DFT results

cesium platinum germanide CsPt4Ge3 [P4/mmm, #123] by r2SCAN+rVV10 → shear modulus 35 GPa, Young's modulus 90 GPa
Pb2Sc14N10S3 [P-6m2, #187] by DFT-r2SCAN → shear modulus 97 GPa, Young's modulus 235 GPa
calcium titanium tin oxide CaTi4Sn3O12 [I4mm, #107] by DFT-r2SCAN → shear modulus 50 GPa, Young's modulus 126 GPa
B2 LiPd by DFT-r2SCAN → shear modulus 32 GPa, Young's modulus 84 GPa
LiNiBi intermetallic [Pnma, #62] by r2SCAN+rVV10 → shear modulus 15 GPa, Young's modulus 41 GPa
L12 YAl3 by DFT (LDA) → shear modulus 70 GPa, Young's modulus 166 GPa
sodium ruthenium oxide Na3Ru4O12 [P1, #1] by DFT-r2SCAN → shear modulus 27 GPa, Young's modulus 71 GPa
Ni(NO3)2 [P-1, #2] by r2SCAN+U+rVV10 → shear modulus 18 GPa, Young's modulus 45 GPa
potassium barium hafnium nitride KBaHf6N9 [P312, #149] by DFT-r2SCAN → shear modulus 81 GPa, Young's modulus 205 GPa
NiGeP [P21/c] by DFT-r2SCAN → shear modulus 77 GPa, Young's modulus 194 GPa
magnesium sulfide MgS [P4, #75] by DFT-r2SCAN → shear modulus 51 GPa, Young's modulus 124 GPa
iron gold silicide Fe6Au2Si [I4/mmm, #139] by DFT-r2SCAN → shear modulus 55 GPa, Young's modulus 150 GPa
NiRh3 intermetallic [Cmcm, #63] by DFT-r2SCAN → shear modulus 98 GPa, Young's modulus 260 GPa
CaCdPd2Sn4O12 [Pmmm, #47] by r2SCAN+rVV10 → shear modulus 69 GPa, Young's modulus 185 GPa
BAs [R3m, #160] by r2SCAN+rVV10 → shear modulus 139 GPa, Young's modulus 315 GPa; vs experiment: BAs (cubic, F-43m): shear modulus = 128 GPa, Young's modulus = 388 GPa (single crystal)
titanium nickel boride TiNiB2 [Cmcm, #63] by DFT-r2SCAN → shear modulus 190 GPa, Young's modulus 458 GPa
thallium niobium oxide TlNb3O8 [Cmm2, #35] by DFT-r2SCAN → shear modulus 66 GPa, Young's modulus 171 GPa
ytterbium cobalt germanide YbCoGe2 [Cmcm, #63] by DFT-r2SCAN → shear modulus 33 GPa, Young's modulus 90 GPa
α-Rh2As by DFT-r2SCAN → shear modulus 80 GPa, Young's modulus 213 GPa
ordered Mg0.25Hg0.5Cd0.25Ge0.5Si0.5P2 [P1, #1] by DFT-r2SCAN → shear modulus 40 GPa, Young's modulus 102 GPa
Y5Rh2Pd13 [P4/mmm] by DFT-r2SCAN → shear modulus 56 GPa, Young's modulus 149 GPa
rubidium yttrium sulfide RbYS2 [R-3m, #166] by r2SCAN+rVV10 → shear modulus 30 GPa, Young's modulus 75 GPa
KSiTe2 [P-421c, #114] by DFT-PBEsol → shear modulus 5 GPa, Young's modulus 12 GPa
AgCuSnTe3 [P21/m] by r2SCAN+rVV10 → shear modulus 12 GPa, Young's modulus 32 GPa
scandium niobium carbide Sc3Nb2C4 [R-3m, #166] by DFT-r2SCAN → shear modulus 102 GPa, Young's modulus 253 GPa
CsTa2O5F [I-4m2, #119] by DFT-r2SCAN → shear modulus 76 GPa, Young's modulus 186 GPa
calcium lanthanum telluride CaLaTe2 [P4/mmm, #123] by r2SCAN+rVV10 → shear modulus 28 GPa, Young's modulus 71 GPa
lanthanum nickel oxide La2Ni2O5 [C2/c, #15] by r2SCAN+U → shear modulus 41 GPa, Young's modulus 112 GPa
Ni2GaAl [P4/mmm] by DFT-r2SCAN → shear modulus 68 GPa, Young's modulus 182 GPa
TmLu3Al8 intermetallic [R3m, #160] by DFT-r2SCAN → shear modulus 73 GPa, Young's modulus 172 GPa
zirconium tantalum carbide ZrTaC2 [Fd-3m, #227] by DFT-r2SCAN → shear modulus 209 GPa, Young's modulus 503 GPa
Ti3Cu2ZnGa6 intermetallic [P4/mmm, #123] by r2SCAN+rVV10 → shear modulus 80 GPa, Young's modulus 199 GPa